Simulation summary

## CaPd3Cu8 (P3m1)
r2SCAN meta-GGA results
reflectivity for light of wavelength 450 nm: 57 %
reflectivity for light of wavelength 550 nm: 62 %
reflectivity for light of wavelength 633 nm: 62 %
reflectivity for light of wavelength 650 nm: 61 %

## Y2Ni3PtGe4 (P-4m2)
r2SCAN meta-GGA results
nearest-neighbour Ni–Ge distance: 2.31 Å
nearest-neighbour Pt–Ge distance: 2.49 Å
nearest-neighbour Y–Ge distance: 3.08 Å

## Ca3WN3 (P6_3/m)
r2SCAN meta-GGA results
bulk resistivity times mean free path along the axis where the product is largest: 104 ×10⁻¹⁶ Ω m²
degree of transport spin polarisation: 93 %

## Sr5Au2Ge2 (Cmce)
r2SCAN meta-GGA results
formation energy: -0.68 eV/atom

## CsNa2Cl3 (Immm)
r2SCAN+rVV10 shifted to the HSE06 gap results
direct absorption onset at α = 1 μm⁻¹: 6.29 eV
calculated optical absorption onset relative to Eg: 0.13 eV
direct absorption onset at α = 10 μm⁻¹: 7.03 eV
absorption coefficient at 589 nm from direct transitions: 0.00 per μm
ideal PCE at 0.5 μm absorber thickness (direct transitions only): 0.0 %

## SrBiO3 (R-3)
HSE06 hybrid DFT results
calculated band gap in the presence of spin-orbit coupling: 0.00 eV

## Ca2Rh3P3 (Immm)
r2SCAN meta-GGA results
bulk resistivity times mean free path along the axis where the product is largest: 56.4 ×10⁻¹⁶ Ω m²

## La4FeAg (C2/c)
r2SCAN meta-GGA results
PDOS(EF) of lanthanum 5d orbitals per eV per atom of La: 0.84
PDOS(EF) of lanthanum 4f orbitals per eV per atom of La: 0.089
PDOS(EF) of iron 3d orbitals per eV per atom of Fe: 0.60
PDOS(EF) of silver 4d orbitals per eV per atom of Ag: 0.055